Computed values

A surface Ru atom (bonded to 9 Ru, and to Cl of the adsorbate; 1.2 Å below the adsorbate-free surface's top heavy atom; one of 2 alike) beside reacted SiMe3Cl (split into C3H9Si (on O) and Cl (on Ru)) on Ru(0001)-(2×2) with 0.25 ML of O in hcp sites (areal coverage of 0.99 per square nanometer) was studied in r²SCAN ΔSCF on r²SCAN+rVV10 geometries (remark: its lab check passed, but had no case like this; other products may be lower), where its core-level Ru 3d5/2 binding energy (from the Fermi level, calibrated to one measured line) equals 279.63 eV, its core-level Ru 3d5/2 binding-energy shift (relative to the substrate's own line) equals -0.36 eV, its initial-state part of the Ru 3d5/2 shift (relative to the substrate's own line) equals -0.31 eV and its final-state (screening) part of the Ru 3d5/2 shift (relative to the substrate's own line) equals -0.05 eV.